Task: estimate the ωB97M-V//r2SCAN+rVV10 result for bis(1-dimethylamino-2-propoxo)copper adsorbed on a full inhibitor layer of (dimethylamino)trimethylsilane (bound by SiMe3(NMe2) + H* → SiC3H9* + C2H7N; 2.8 per nm²), less one molecule per cell, on a-SiO2 slab with 4.1 surface OH per nm² (1.45 nm² supercell) (remark: not checked against measurements; one patch of a glass that a learned potential made; the slab has a lower form).
Answer: molecular adsorption energy (negative if bound) -1.25 eV